r2SCAN meta-GGA run on Y8CuAl2 in C2/m, #12 finished: formation energy = -0.17 eV/atom